First-principles data

crystal; space group; case; functional; remark; result
trigonal Ca2SF2; P-3m1; -; DD-r2SCANH; -; DD-r2SCANH minimum direct gap minus fundamental gap 0.01 eV
Y12Nb3MoO27N; P1; (1-10) surface; DFT (r2SCAN); may be polar; surface energy σ 1.11 J m⁻²
NaInS2; R-3m; -; DFT (r2SCAN); -; "elastic shear modulus 33 GPa; Young's modulus (Y) 82 GPa"
GaSi2O4(AsO4); P32; -; derived from HSE06, and from the study of self-trapping (r2SCAN+rVV10, with the carrier's self-interaction removed), with any spin-orbit correction; -; calculated band gap (including any spin-orbit correction) minus the self-trapped hole level depth 3.12 eV
orthorhombic TlNa9Cl10; Cmmm; -; r2SCAN+rVV10; -; "density 2.74 g/cm3; energy above the convex hull of competing phases 40 meV atom⁻¹; cohesive energy per atom 3.30 eV atom⁻¹"
tetragonal Zn2SeS; P-4m2; -; DFT (r2SCAN); -; bulk modulus B 71 GPa
triclinic Pt3Ni; P-1; -; DFT (r2SCAN); -; atomic volume 14.4 Å^3/atom
rock salt ThN; -; -; DFT (PBEsol); -; "elastic shear modulus 91 GPa; Young's modulus (Y) 237 GPa"
tetragonal CuRuZrSc; P4/nmm; -; DFT (r2SCAN); -; "density 7.31 g/cm3; energy above the convex hull of competing phases 50 meV atom⁻¹; cohesive energy per atom 5.41 eV atom⁻¹; N(E_F) 0.56 per eV per atom"
monoclinic AlSr3LiSb2Se2; P21/c; neutral V_Se center; r2SCAN+rVV10; -; change in net magnetic moment per vacancy 0.00 Bohr magnetons
NaLiMgSnSe4; P21; (110) surface; r2SCAN+rVV10; -; surface energy σ 0.43 J m⁻²
Ni2Pt3; I4/mmm; -; DFT (r2SCAN); -; ΔH_f -0.12 eV atom⁻¹
cubic GaBiBa2O6; Fm-3m; -; r2SCAN+rVV10; -; "elastic shear modulus 86 GPa; Young's modulus (Y) 215 GPa"
trigonal AsO; P3m1; -; DFT (r2SCAN); -; "elastic shear modulus 2 GPa; Young's modulus (Y) 5 GPa"
rock-salt MgSe; Fm-3m; -; a search for surface states (r2SCAN+rVV10); -; "calculated energy range of the band gap covered by surface states 0.03 eV; calculated in-gap extent of occupied surface states above the bulk VBM 0.00 eV; calculated extension of empty surface states into the gap from the conduction band edge 0.03 eV"
triclinic BiTl3O3; P-1; -; r2SCAN+rVV10; -; "density 9.59 g/cm3; energy above the convex hull of competing phases 66 meV atom⁻¹; cohesive energy per atom 3.45 eV atom⁻¹"